We ran TASK on r2SCAN geometries on crystalline AlSb (F-43m) containing 6.25 Be_Al impurities per hundred Al sites (1.1×10²¹ cm⁻³) (non-SOC calculation, ordered array of charge-neutral dopants, undoped r2SCAN+rVV10 cell parameters) (remark: the same calculation in HSE06 missed its lab check) and found that its calculated ΔE_g on doping (host-like band edges) is -0.038 eV.